DFT results

Calculations on BaLa₂S₄ (Fd3̄m) with GGA-PBEsol yield a bulk elastic modulus of 50 GPa.
With DFT-LDA, we obtain for ordered WAl₀.₅Ga₀.₅S₄ (Cm) (+4.5% shear deformation between [010] and [100]) a calculated VBM–CBM gap of 0.0 eV.